First-principles data

We ran GGA-PBEsol on SiC (P$\bar{6}$m2) and found that its electronic density of states near the Fermi level (within about 0.2 eV) is 0.285 states/eV per atom, its ⟨v$_{F}$⟩ is 10.84 10⁵ m/s and its ΔE relative to P3m1 is 1007 meV atom⁻¹.